Formula, Case, Method, Remark, Base-10 logarithm of the uptake rate on Mo(110) relative to Si₃N₄ at 150 °C, Base-10 logarithm of the uptake rate on Mo(110) relative to Si₃N₄ at 250 °C, Base-10 logarithm of the uptake rate on Mo(110) relative to Si₃N₄ at 350 °C
bare Mo(110) against amorphous Si₃N₄ having 4.3 NH₂ and 4.3 NH sites per nm², "initial uptake of Mo(CO)6 after the inhibitor benzenethiol (100 Pa; a layer with a one-molecule gap in each cell wherever it stays), gas-phase precursor at a pressure of 10 Pa", transition-state theory on optB88-vdW//r2SCAN+rVV10 (no better than guessing on published processes), "r2SCAN+rVV10 missed its lab check on sticking probabilities; first steps on ideal surfaces, not a film's selectivity; one patch of a glass that a learned potential made; the slab has a lower form; this approach missed its lab check on selectivity; uptake on Mo(110) may be too high", 10.4, 9.2, 10.9